First-principles data

With HSE06 + one-dimensional multiphonon theory, we obtain for the C_i–Sc_Si complex in 4H-silicon carbide (Si site with quasi-cubic stacking, spin magnetic moments of 1 μB in the 0 charge state and 0 μB in the -1 charge state, with the -1 state in a metastable atomic configuration) (remark: such values missed their lab check badly, and real capture can be far faster) a direct multiphonon electron capture cross-section at 300 K, charge state 0 of 5.1e-16 cm², a direct multiphonon electron capture cross-section at 150 K, charge state 0 of 5.4e-16 cm², a direct multiphonon electron capture cross-section at 450 K, charge state 0 of 6e-16 cm², an electron trapping coefficient at 300 K via direct multiphonon emission, trap charge state 0 prior to capture of 1e-08 cm³/s and a thermal activation energy of σn near 300 K, electron capture at q = 0 of 0.01 eV.

Calculations on Sn on Ga's site next to W on In's site in InGaZnO4 (space group P2/m) (with its cations ordered, on the In site with 6 O neighbours at a mean 2.19 Å, net spin 1 μB at charge +3 and 2 μB at charge +2) with r²SCAN + one-dimensional multiphonon theory with HSE06 coupling (remark: the same atoms are lower as another defect; the pair isn't bound at some charges; from an extrapolated curve; other routes probably dominate; such values missed their lab check badly, and real capture can be far faster) yield a direct multiphonon electron capture cross-section at 300 K, charge state +3 of 1.2e-16 cm².

Calculations on a Ru_Ti center in rutile titanium dioxide (net spin moment: 3 μB for charge +1, 2 μB for charge 0, metastable defect configuration for charge +1) with r²SCAN + one-dimensional multiphonon theory with HSE06 coupling (remark: the carrier changes its orbital on the way; depends on the cell's size; the host also self-traps holes; other routes probably dominate; such values missed their lab check badly, and real capture can be far faster) yield a σp (direct multiphonon, 300 K, q = 0) of 8.1e-20 cm².

With r²SCAN + one-dimensional multiphonon theory with HSE06 coupling, we obtain for a Tc_Al center in alpha-alumina (total spin moment of 3 μB in the +1 charge state and 2 μB in the 0 charge state) (remark: other routes probably dominate; such values missed their lab check badly, and real capture can be far faster) a σp (direct multiphonon, 300 K, q = 0) of 1.4e-24 cm².

Calculations on the Zr_Si–Ge_Si complex in α-quartz silica (space group P3221) (total spin moment of 0 μB in the 0 charge state and 1 μB in the -1 charge state) with HSE06 + one-dimensional multiphonon theory (remark: the same atoms are lower as another defect; the pair isn't bound at some charges; one vibration describes it poorly; from an extrapolated curve; such values missed their lab check badly, and real capture can be far faster) yield a direct multiphonon electron capture cross-section at 300 K, charge state 0 of 1.4e-20 cm², a direct multiphonon electron capture cross-section at 450 K, charge state 0 of 1.5e-18 cm², an electron trapping coefficient at 300 K via direct multiphonon emission, trap charge state 0 prior to capture of 2.3e-13 cm³/s and a thermal activation energy of σn near 300 K, electron capture at q = 0 of 0.35 eV.

Calculations on the Ca_Ga–Be_Ga complex in α-gallium nitride (total spin moment of 1 μB in the +1 charge state and 0 μB in the 0 charge state) with HSE06 + one-dimensional multiphonon theory (remark: such values missed their lab check badly, and real capture can be far faster) yield a σp (direct multiphonon, 300 K, q = 0) of 4.9e-16 cm², a σp (direct multiphonon, 150 K, q = 0) of 3.6e-16 cm², a σp (direct multiphonon, 450 K, q = 0) of 6.2e-16 cm², a hole trapping coefficient at 300 K via direct multiphonon emission, trap charge state 0 prior to capture of 4.9e-09 cm³/s and an activation energy of the hole capture cross section near 300 K for charge state 0 of 0.02 eV.

Calculations on the Vac_O–Vac_O complex in HZO (space group Pc) (on the O site with 2 Hf + 1 Zr neighbours at a mean 2.11 Å and the O site with 2 Hf + 2 Zr neighbours at a mean 2.19 Å, net spin 1 μB at charge -1 and 0 μB at charge -2, metastable configuration at charge -1) with HSE06 + one-dimensional multiphonon theory (remark: one charge is never the lowest (negative U); such values missed their lab check badly, and real capture can be far faster) yield a direct multiphonon electron capture cross-section at 300 K, charge state -1 of 1.1e-15 cm², a direct multiphonon electron capture cross-section at 150 K, charge state -1 of 3.6e-16 cm², a direct multiphonon electron capture cross-section at 450 K, charge state -1 of 1.7e-15 cm², an electron trapping coefficient at 300 K via direct multiphonon emission, trap charge state -1 prior to capture of 9.6e-09 cm³/s and a thermal activation energy of σn near 300 K, electron capture at q = -1 of 0.03 eV.

With DD-r²SCAN + one-dimensional multiphonon theory with HSE06 coupling, we obtain for the Vac_N–Ge_Al complex in wurtzite aluminum nitride (net spin moment: 1 μB for charge -1, 0 μB for charge -2, metastable defect configuration for charge -2) (remark: one charge is never the lowest (negative U); a lower electronic state was found; other routes probably dominate; depends on where the coupling is taken; such values missed their lab check badly, and real capture can be far faster) a direct multiphonon electron capture cross-section at 300 K, charge state -1 of 1.1e-18 cm².

With HSE06 + one-dimensional multiphonon theory, we obtain for the H_i–N_O complex in monoclinic gallium oxide (3-coordinate O site, mean O–Ga bond length 1.91 Å, spin-only moments 1 μB (charge +3) and 0 μB (charge +2), charge +2 in a higher-lying local minimum) (remark: the pair isn't bound at some charges; the host also self-traps holes; the repulsion is overstated; such values missed their lab check badly, and real capture can be far faster) a σp (direct multiphonon, 300 K, q = +2) of 4.7e-24 cm², a σp (direct multiphonon, 450 K, q = +2) of 6.4e-23 cm², a hole trapping coefficient at 300 K via direct multiphonon emission, trap charge state +2 prior to capture of 2.8e-17 cm³/s and an activation energy of the hole capture cross section near 300 K for charge state +2 of 0.18 eV.

With HSE06 + one-dimensional multiphonon theory, we obtain for Ti on Hf's site next to a vacancy of O in monoclinic HfO2 (space group P21/c) (on the O site with 3 Hf neighbours at a mean 2.08 Å, net spin 1 μB at charge +1 and 2 μB at charge 0) (remark: a real capture probably passes through an excited state; near or past the s-wave limit, so it only shows fast capture; such values missed their lab check badly, and real capture can be far faster) a direct multiphonon electron capture cross-section at 300 K, charge state +1 of 4.9e-14 cm², a direct multiphonon electron capture cross-section at 150 K, charge state +1 of 6.4e-14 cm², a direct multiphonon electron capture cross-section at 450 K, charge state +1 of 4.5e-14 cm², an electron trapping coefficient at 300 K via direct multiphonon emission, trap charge state +1 prior to capture of 4.6e-07 cm³/s and a thermal activation energy of σn near 300 K, electron capture at q = +1 of -0.01 eV.

With r²SCAN + one-dimensional multiphonon theory with HSE06 coupling, we obtain for Ag on Ga's site in CuAu-I ordered InGaAs2 (space group P-4m2) (net spin 0 μB at charge 0 and 1 μB at charge -1) (remark: the spin is unsure; other routes probably dominate; such values missed their lab check badly, and real capture can be far faster) a direct multiphonon electron capture cross-section at 300 K, charge state 0 of 2.5e-21 cm².

Calculations on a Cd_In center in c-indium oxide (6-coordinate In site, mean In–O bond length 2.19 Å, spin-only moments 2 μB (charge +1) and 1 μB (charge 0)) with DD-r²SCAN + one-dimensional multiphonon theory with HSE06 coupling (remark: the same atoms are lower as another defect; the carrier moves to other atoms on the way, and a lower barrier may exist; the host also self-traps holes; such values missed their lab check badly, and real capture can be far faster) yield a σp (direct multiphonon, 300 K, q = 0) of 6e-16 cm².

Calculations on a Ta_i center in beta-silicon nitride (net spin moment: 0 μB for charge -1, 1 μB for charge -2, metastable defect configuration for charge -1) with HISS + one-dimensional multiphonon theory with HSE06 coupling (remark: one charge is never the lowest (negative U); a lower electronic state was found; the same atoms are lower as another defect; other routes probably dominate; depends on where the coupling is taken; such values missed their lab check badly, and real capture can be far faster) yield a direct multiphonon electron capture cross-section at 300 K, charge state -1 of 1.5e-22 cm².

With HISS + one-dimensional multiphonon theory with HSE06 coupling, we obtain for Sr on Zr's site in monoclinic ZrO2 (space group P21/c) (net spin 1 μB at charge -1 and 0 μB at charge -2) (remark: one charge is never the lowest (negative U); the host also self-traps holes; from an extrapolated curve; near or past the s-wave limit, so it only shows fast capture; such values missed their lab check badly, and real capture can be far faster) a σp (direct multiphonon, 300 K, q = -2) of 1.1e-13 cm².